## AgLa2LiO2S2 (space group No. 115)
r2SCAN results
electron density of states mass: 0.45 m_e
effective density of conduction states at 300 K: 7.6e+18 per cm³
distance to the next conduction band: 0.36 eV
hole mass: 0.94 m_e
hole density of states mass: 1.9 m_e
effective density of valence states at 300 K: 6.7e+19 per cm³

## Hf4Rh7Si6 (space group Im-3m)
r2SCAN results
electrons per atom (filled shells, Hf 5d): 3.0
band centre from the Fermi level (filled shells, Hf 5d): -3.66 eV
electrons per atom (filled shells, Rh 4d): 8.3
band centre from the Fermi level (filled shells, Rh 4d): -3.87 eV
electrons per atom (filled shells, Si 3p): 2.9
band centre from the Fermi level (filled shells, Si 3p): -4.44 eV

## Ba3Se7Zr2 (space group No. 139)
r2SCAN+rVV10 results
electrons per atom (filled shells, Ba 5p): 6.0
band centre from the valence band top (filled shells, Ba 5p): -13.12 eV
electrons per atom (filled shells, Zr 4d): 2.8
electrons per atom (filled shells, Se 4p): 5.0
band centre from the valence band top (filled shells, Se 4p): -2.19 eV

## Ag3Sc3Te8Zr (space group No. 166)
r2SCAN+rVV10 results
field gradient Vzz (Zr): -1.69 ×10²¹ V/m²
field gradient's asymmetry (Zr): 0.00
quadrupole coupling size (Zr): 7.19 MHz
highest NQR line (Zr): 2.16 MHz

## AuCrO4 (space group No. 11)
r2SCAN+U results
hole mass (along b): 0.21 m_e
hole mass (at 3° from a): 10 m_e

## Fe2Pd8Pt (space group No. 12)
r2SCAN results
sizes of spin moments (with spin-orbit coupling, Fe): 3.53 μB
sizes of spin moments (with spin-orbit coupling, Pd): 0.32 μB
sizes of spin moments (with spin-orbit coupling, Pt): 0.32 μB
net spin moment (with spin-orbit coupling): 9.67 μB per formula unit

## HoMoO4Cl (space group C2/m)
r2SCAN results
remark: 4f levels left out
calculated least direct gap slope with log volume: -0.91 eV
hydrostatic bulk modulus: 81.5 GPa

## Ni2PdTe6 (space group No. 162)
r2SCAN+rVV10 results
shear modulus: 27.3 GPa
Young's modulus: 70.7 GPa
Poisson ratio: 0.30
density: 7.84 g/cm³
hydrostatic bulk modulus: 52.2 GPa
universal anisotropy index: 1.7

## Au6ZnAl (space group P-6m2)
r2SCAN results
reflectance (450 nm): 42 %
reflectance (550 nm): 74 %
reflectance (633 nm): 83 %
reflectance (650 nm): 84 %

## CdZnTiO4 (space group Cmcm)
HSE06 results
calculated band gap: 4.16 eV

## Ca2LaMoO6 (space group No. 2)
r2SCAN+U shifted to the HSE06 gap results
calculated onset above band gap: 0.10 eV
onset of direct absorption at 10 per μm: 3.84 eV
direct absorption at 589 nm: 1.0 per μm
efficiency of an ideal solar cell 0.5 μm thick by direct absorption: 14.7 %

## Ba2RhZn (space group No. 160)
r2SCAN+rVV10 results
nearest neighbours (Rh–Zn): 2.56 Å
nearest neighbours (Ba–Rh): 3.30 Å
nearest neighbours (Ba–Zn): 3.31 Å